DFT results

Crystal	Space group	System	Theory	Vacuum work function [eV]
ordered Ta0.5Nb0.5 (010)	Cmmm	-	r²SCAN	4.70
Fe8Co2Si	C2/m	(111) surface	r²SCAN	4.06
PrRhBr (0001)	P-3m1	-	r²SCAN	4.76
TiIrGe (112)	Pnma	-	r²SCAN	4.64
Mn2Fe3Al4 (110)	I4/mmm	-	r²SCAN	4.45
CdSn2As2 (01-15)	R-3m	-	r²SCAN+rVV10	4.24
Mo3S3Br (2-1-13)	R-3	-	r²SCAN	5.03
LuZr2N3 (010)	Immm	-	r²SCAN	1.84
YbIn3 (110)	Pm-3m	-	r²SCAN	3.84
NbW4 (310)	C2/m	-	r²SCAN	4.49
ZnAl3 (210)	Pm-3m	-	r²SCAN	4.28
SrPt2As2	P21/c	(302) surface	r²SCAN+rVV10	3.89